Computed values

Task: estimate the r2SCAN meta-GGA result for Be2CuAlTe4 in I-42m.
Answer: calculated smallest direct gap 2.025 eV